trigonal ordered In0.5Al0.5N(11-20) slab (P3m1), 6.7 Å thick | PBE+D3 (remark: doubtful: it includes the strain energy of another functional's geometry) | surface energy per unit area: 1.56 J/m^2
zincblende cadmium telluride(110) slab (F-43m), 6.9 Å thick | HSE06@PBE | theoretical VBM–CBM gap: 2.21 eV; vs measured: bulk CdTe (F-43m): band gap = 1.44 eV (298 K)
rhombohedral TiVO3 (R3c) | PET-OMat-S (machine-learned potential) | average volume per atom: 10.9 Å³/atom
trigonal ordered ZnS0.5Se0.5 (P3m1), neutral sulfur monovacancy (VS) (site 1 of 3), 48-atom host supercell, chemical potentials taken from the elemental phases | MACE-MPA-0 (machine-learned potential) | energy of formation: 3.59 eV
monoclinic Hf2MoWO10 (Cm), neutral hafnium monovacancy (VHf) (site 1 of 2), 28 atoms/cell | LDA+U (remark: doubtful: the average over energy may be far from the value at the Fermi level itself, and can even change the other way) | D(E) averaged from about 0.4 eV below to about 0.4 eV above E_F: 0.042 states/eV per atom
rhombohedral InGa3AlP5(11-20) slab (R3m), 5.9 Å thick | DFT (PBEsol) | E_vac − E_CBM: 5.03 eV
B11 TiAg(110) slab (P4/nmm), 6.1 Å thick | PET-OMat-S (machine-learned potential) | surface energy per unit area: 1.49 J/m^2
stannite copper cadmium tin sulfide, neutral cadmium monovacancy (VCd), 32 atoms/cell | WC (remark: doubtful: the moment doesn't fit the electron count, so bands are partly filled on this k-mesh) | net spin magnetic moment per cell: 0.791 μ_B | maximum site-projected spin moment: 0.045 μ_B
cubic ordered AlAs0.75P0.25 (P-43m) | GFN1-xTB (tight binding) | average volume per atom: 21.5 Å³/atom
InGa2Al3P6 (P31m) | r2SCAN meta-GGA | harmonic mean of the directional hole effective masses: 0.329 mₑ
rhombohedral GST124 (GeSb2Te4) (R3m), 2D sheet, 1 ML | DFT-LDA (remark: doubtful) | E_vac − E_CBM: 3.64 eV
orthorhombic Si3CSn2(010) slab (Imm2), 5.9 Å thick | vdW-DF-cx | D(E) averaged from about 0.2 eV below to about 0.2 eV above E_F: 0.743 states/eV per atom
monoclinic ordered Mg0.25Zn0.75O (Pm), zinc-site copper (CuZn) (site 2 of 6), 1 out of 12 | r2SCAN+rVV10 | net spin magnetic moment per cell: 1 μ_B | maximum site-projected spin moment: 0.652 μ_B
wolframite-type manganese tungstate(001) slab, 7.5 Å thick | SevenNet-0 (machine-learned potential) | surface energy per unit area: 0.92 J/m^2
PtNi4Al5 (P4/mmm) | DFT (PBEsol) | lowest optical phonon frequency at Γ (imaginary shown as negative): 69.37 cm⁻¹
hexagonal WRh3(0001) slab (P63/mmc), 4.4 Å thick | DFT (PBE) | avg. NN distance r_NN: 2.524 Å | film thickness measured between the outermost atomic centers: 2.172 Å | shortest nearest-neighbor distance: 2.524 Å